Computed values

| compound | symmetry | system | theory | remark | result |
|---|---|---|---|---|---|
| MgZn2NiO4 | Cmmm | - | OFR2 | - | V/N 9 Å³/atom |
| gamma-gallium(II) selenide | - | In on the Se site (site 2 of 2), 1 in every 14 substituted | DFT-PBEsol | doubtful | total magnetic moment per cell 0.000 Bohr magnetons; largest local spin magnetic moment μ_spin 0.000 Bohr magnetons |
| Ga2GeO5 | Cmcm | - | DFT-HSE06 | - | heat of formation -1.8 eV per atom |
| Li3TaO4 | P2/c | neutral Li vacancy (site 4 of 6), 48-atom cell, from the pure elements | DFT-PBEsol | doubtful: the cell isn't fully relaxed | formation energy 4.9 eV |
| Rh4CuAl5 | P4/mmm | - | DFT-HSE06 | - | calculated E_g 0.0 eV |
| Zr4PdAg | P4/mmm | neutral Pd antisite on the Zr site (13-fold site), 24 atoms per supercell, pure elements as reference | PET-MAD-S 1.6 (machine-learned potential) | - | formation energy 0.2 eV |
| Bi2OS2 | P4/nmm | P on the S site (1-fold site), with 25% phosphorus | DFT (LDA) | doubtful: the moment doesn't fit the electron count, so bands are partly filled on this k-mesh | total magnetic moment per cell 0.567 Bohr magnetons; largest local spin magnetic moment μ_spin 0.236 Bohr magnetons |
| SrAu2Sn2 | P21/m | (010) surface, film 6.9 angstroms in thickness | HSEsol | doubtful: it includes the strain energy of another functional's geometry | specific surface energy 0.8 J m-2 |